First-principles data

We ran SOGGA11 on half-Heusler ErPtBi and found that its average volume per atom is 25.4 Å^3/atom.